Computed values

[DFT (r2SCAN)] SrPtIn4 (space group Cmcm), (010) surface: adsorption energy of intact N2 (r²SCAN) = -0.25 eV
[DFT (r2SCAN)] beta-MoB (space group Cmcm), (111) surface: adsorption energy of intact N2 (r²SCAN) = -0.67 eV